DFT (r2SCAN) gives Si on Hf's site next to Ta on Hf's site in monoclinic HfO2 (P21/c) (charge +1) a Bader charge of O (one atom 3.3 Å from the defect's centre) of -1.30 e, a Bader charge of O (one atom 3.5 Å from the defect's centre) of -1.47 e, a Bader charge of O (one atom 3.6 Å from the defect's centre) of -1.27 e, a Bader charge of O (one atom 3.8 Å from the defect's centre) of -1.26 e, a Bader charge of Hf (one atom 4.0 Å from the defect's centre) of 2.66 e and a Bader charge of Hf (one atom 4.5 Å from the defect's centre) of 2.65 e.